Computed values

Task: estimate the RPBE//rev-vdW-DF2 result for the reaction SiH₃N(CH₃)₂* → SiH₂N(CH₃)₂* + H* on Ni/Si-terminated NiSi(111) with 1.9 dmap (1-dimethylamino-2-propoxide) per nm² preadsorbed (1.54 nm² cell, dmap: 1-dimethylamino-2-propoxide) (remark: the layer has a lower arrangement that the search missed; it binds differently on the clean surface; the clean surface's cell may differ in width; the clean surface's value is doubtful).
Answer: ΔΔE_TS (covered − clean, each vs. gas phase) 0.15 eV

Task: estimate the HSE06 on r²SCAN geometries result for an O atom (bonded to 2 In and 2 Zn; 2.55 Å from the defect) (the higher in coupling of 2 such) at an O vacancy with one H 3.0 Å away (charge -1; as H on metal; the missing O was bonded to 1 Ga and 2 Zn; the metals nearest to the vacant site are Ga at 1.6 Å, Zn at 1.7 Å, Zn at 2.0 Å, Zn at 3.0 Å and Zn at 3.2 Å) in amorphous In-Ga-Zn oxide (In:Ga:Zn = 5:1:3) (remark: such values missed their lab check; a learned potential made the glass; it may ionize in a larger cell; metals trap two of the electrons, and in HSE06 such forms are almost never as stable as charge +1).
Answer: ¹⁷O quadrupole coupling C_Q (eQV_zz/h) 2.69 MHz

Q: What does DD-PBE0 on HSE06 geometries give for the O_C–C_Si pair in 4H-SiC (space group P6₃mc) (4H polytype, charge +1, spin 1/2, on the hexagonal site of C and the quasi-cubic site of Si, about Cs symmetry, nucleus: Si with 4 C at 1.88 to 1.91 Å, 2.68 Å from the atom with the most spin) (remark: the isotropic part lacks core polarization)?
A: The isotropic part of the ²⁹Si hyperfine tensor is -55.8 MHz and the ²⁹Si dipolar hyperfine coupling T (A∥ = a_iso + 2T) is -4.03 MHz.

Task: estimate the harmonic transition-state theory on r²SCAN+rVV10//rev-vdW-DF2 result for the reaction Ir(EtCp)(chd)* → Ir(EtCp)* + chd* on Ir(111) precovered with 5.6 CO per nm² (1.61 nm² cell, chd: 1,3-cyclohexadiene) (remark: the same calculation in rev-vdW-DF2 missed its lab check on clean surfaces' barriers; the barrier may be too high, as the path starts above the reactants' lowest state; any barrier to entering the layer is left out; DFT didn't follow the whole path; may be too fast, as any rise to the separated fragments isn't counted).
Answer: log10 of the reactive sticking coefficient at 300 °C, neglecting site blocking by the layer -4.2

Q: What does HSE06 ΔSCF on r²SCAN+rVV10 geometries give for a Si atom (in SiH3; bonded to 3 H, and to N of the surface) of reacted Si2H6 (split into SiH2 (on N and Si), H (on Si) and SiH3 (on N and Si)) on clean β-Si₃N₄(0001) surface (adsorbate coverage of 0.67 per nm²) (remark: not checked against measurements; the surface is metastable, as it has a lower form; other products may be lower)?
A: The Si 2p3/2 binding energy shift relative to Si bonded to 3 H and Si in gas-phase Si₂H₆ is 0.94 eV.

Task: estimate the r²SCAN+rVV10 result for the etch step F(g) → F (on the site's own Ge), with none of the surface's bonds parted (the first reaction of F• near the Ge-Ge back bond of (*Ge)3GeCl) on slab of Ge(111) whose top-layer atoms are each capped with one Cl (1.25 nm² slab model) (remark: a state is metallic, and so sensitive to the k-mesh; the etchant has already bound at the start; the saddle may be that of another motion).
Answer: zero-point correction to the activation barrier (from the start of the path) -0.02 eV and ZPE correction to the transition-state energy relative to the separated reactants 0.03 eV

Q: What does harmonic transition-state theory on r²SCAN+rVV10//rev-vdW-DF2 give for the reaction Mo((CH3)3CN)2(N(CH3)2)2* + H* → Mo((CH3)3CN)2(N(CH3)2)* + HN(CH3)2* on Mo(321) precovered with 7.8 H per nm² (lateral cell area: 1.67 nm²) (remark: the same calculation in rev-vdW-DF2 missed its lab check on clean surfaces' barriers; the barrier may be too low, as DFT didn't follow the whole path; DFT didn't follow the whole path; may be too fast, as any rise to the separated fragments isn't counted)?
A: The log₁₀(k1/s⁻¹), forward step, per site with θ = 1 for each adsorbed reactant, T = 200 °C is -3.0, the log₁₀(k1/s⁻¹), forward step, per site with θ = 1 for each adsorbed reactant, T = 300 °C is -0.1 and the log₁₀(k1/s⁻¹), forward step, per site with θ = 1 for each adsorbed reactant, T = 400 °C is 1.9.

Q: What does r²SCAN molecular dynamics give for the recoil ejection of Cl from the surface of HCl-modified monoclinic HfO₂(1̄11) (0.8 HCl/nm², starting from the bare surface) (6.194 eV Cl recoil perpendicular to and away from the surface, outermost site, 3 Cl–Hf surface bonds, cell area 1.31 nm², 0 K, one run)?
A: The atomic-sphere magnetic moment of the Cl at t = 8.8 fs is 0.00 μ_B, the atomic-sphere magnetic moment of the Cl at t = 19.3 fs is 0.00 μ_B, the atomic-sphere magnetic moment of the Cl at t = 29.8 fs is 0.00 μ_B, the atomic-sphere magnetic moment of the Cl at t = 40.3 fs is 0.00 μ_B and the atomic-sphere magnetic moment of the Cl at t = 52.3 fs is 0.00 μ_B.

Task: estimate the r²SCAN+rVV10 result for a single-layer NbOI₂ sheet with the NbOI₂-type lattice (ε_biaxial = +4%, optimised from a polar initial guess) (remark: not checked against measurements).
Answer: periodicity along the metal-oxygen chain axis 4.050 Å, lattice vector length along the halogen-bridged axis 7.812 Å, geometric thickness (between the outermost planes of atomic centers) 4.49 Å, metal dimerization, long minus short metal-metal distance across the halogen bridges 1.306 Å, 2D in-plane polarisation 202 pC/m and Z_eff per metal atom over its polar displacement 8.2 e

Task: estimate the r2SCAN result for a free-standing 0.8 nm diameter [110] nanowire of Al2Sc (space group Fd-3m) (15 atoms per repeat, as Al10Sc5) (remark: magnetic here, unlike the bulk, perhaps spuriously).
Answer: density of states at the Fermi level 0.273 states/(eV atom)

Task: estimate the r²SCAN+rVV10 result for the band of the umbrella of CH3 bonded to N (mixed with the antisymmetric deformation of CH3 bonded to Si; 2 modes per cell) at the reacting site after the step SiMe3(NMe2) → SiMe3* + NMe2* on pristine Cu(111) (A_cell = 0.9 nm²) (remark: the product may have lower forms).
Answer: contribution of the assigned motion to the band 64 %

Q: What does r2SCAN give for the V_O–Y_Zr pair in ZrHfO₄ (space group Pc) (alloy with ordered site occupancies, energetically preferred defect structure taken separately for each charge) (remark: the supercell may bias an open shell's anisotropy; not checked against measurements)?
A: The lowest eigenvalue of the elastic dipole tensor in charge state 0 (positive for lattice expansion) is 3.2 eV, the second-largest principal component of the elastic dipole tensor for charge state 0 (positive if the defect expands the lattice) is 4.4 eV and the highest principal component of the elastic dipole tensor, P_max (charge state 0, positive for expansion of the host) is 7.0 eV.

Q: What does ωB97M-V/SMD//B3LYP-D4 with 12 explicit outer waters plus a DLPNO-CCSD(T) correction found without them give for the aqueous equilibrium [Hg(H2O)6]²⁺ + C5H7O2⁻ ⇌ [Hg(C5H7O2)(H2O)3]⁺ + 3 H2O (ligand, in any protonation state: acetylacetonate) (remark: the same calculation in ωB97M-V/SMD missed its lab check; the method's mean absolute error on like measurements is 2.3 log units)?
A: The log10 of the association constant at 25 °C is 19.1.

Q: What does r²SCAN+rVV10 on rev-vdW-DF2 geometries give for an ordered monolayer of the phosphonic acid C6H7O3P (R-PO(OH)2 → RPO3H* + ½ H2, R = phenyl) on bare β-Mo2N(001) (3.69 molecules per nm², 2 per cell) (remark: not checked against measurements; r2SCAN+rVV10's magnetism here may be an artefact)?
A: The WF of the uncoated surface is 3.80 eV.

Q: What does HSE06 on r²SCAN geometries give for an O atom (bonded to 2 Ga and 1 Zn; 3.11 Å from the defect) at an O vacancy (charge 0; the missing O was bonded to 2 Ga and 1 Zn; nearest metals Ga at 1.4 Å, Zn at 1.7 Å, Ga at 1.8 Å, Zn at 3.3 Å and Ga at 3.5 Å) in Ga-Zn-O in the amorphous phase (Ga:Zn at. ratio 2:1) (remark: such values missed their lab check; a learned potential made the glass)?
A: The ¹⁷O quadrupole coupling C_Q (eQV_zz/h) is 5.16 MHz.

Task: estimate the ωB97X-D3(BJ) result for the saddle point for the gas-phase GaH(CH₃)₂ + H₂ → GaH₂(CH₃) + CH₄ protonolysis reaction (reaction path with spin multiplicity 1).
Answer: length of the forming H–C bond 1.50 Å and Mayer bond order (MBO) of the H–C bond being formed 0.30